[GGA-PBEsol] TiHf₂CN₂(10-10) surface (P-3m1, No. 164), 11.0 Å thick layer: mean density of states in a window of roughly ±0.2 eV centred on EF = 0.361 states/eV per atom
[GGA-PBE] FeNi (C2/m, No. 12): mean density of states in a window of roughly ±0.2 eV centred on EF = 0.869 states/eV per atom, ⟨vF⟩ = 3.031 10⁵ m/s, spin polarisation in the vicinity of the Fermi level = -62.66 %, maximum local spin moment = 2.628 μ_B [experiment: Fe0.5Ni0.5 (alloy, Fm-3m): ordered moment = 2.54 μB (single crystal, for Fe, 300 K, disordered, neutron scattering)]
[GGA-PBE] wurtzite GaP (P6₃mc, No. 186), phosphorus-site germanium (GeP), on 1 of 18 sublattice sites: lattice constant a = 3.891 angstrom, cell parameter along the c axis = 6.412 angstrom, average nearest-neighbor distance at the 4-coordinate dopant site = 2.424 angstrom, change in cell volume per atom = 0.773 %
[rVV10] Cr₂WP₃ (P-6m2, No. 187), chromium-site iron (FeCr), on 1 of 8 sublattice sites (remark: doubtful): total magnetic moment per cell = 2.061 μ_B
[GGA-PBEsol] MgZn3S2Se2 (P3m1), In substituting for Zn (next to 4 Se), 1 in 12 (remark: doubtful: the moment doesn't fit the electron count, so bands are partly filled on this k-mesh): total magnetic moment per cell = 0.667 μ_B, maximum local spin moment = 0.152 μ_B
[r2SCAN+D3(BJ)] MoNbSSe₃ (P3m1, No. 156), sulfur-site phosphorus (PS) (next to 3 Nb), on 1 of 6 sublattice sites: mean density of states in a window of roughly ±0.4 eV centred on EF = 0.359 states/eV per atom
[GGA-PBE] GaAlN₂ (P3m1, No. 156), neutral gallium on the aluminum site (GaAl), 36 atoms per supercell: average displacement of first-nearest-neighbor atoms away from the defect site = 0.054 angstrom, maximum host-atom displacement Δr_max = 0.061 angstrom
[GGA-PBEsol] Pb₂GeS₄ (P2₁/c, No. 14): lattice constant a = 7.852 angstrom, length of lattice vector b = 9.181 angstrom, cell parameter along the c axis = 10.78 angstrom
[GGA-PBEsol] Co₄SiGe₃ (Cm, No. 8): formation energy from the elements = -0.36 eV per atom
[GGA-PBEsol] NbBSi2 (R3m), (11-20) surface, 7.8 Å film: mean density of states in a window of roughly ±0.2 eV centred on EF = 0.532 states/eV per atom
[GGA-PBEsol] SiO₂ (P1, No. 1), oxygen-site phosphorus (PO) (site 6 of 8), on 1 of 16 sublattice sites: substitution energy E_sub = 5.80 eV
[GGA-PBE] GeSi5N8 (Pm), neutral N vacancy (site 3 of 8), 28-atom cell (remark: doubtful): total magnetic moment per cell = 0.498 μ_B, maximum local spin moment = 0.071 μ_B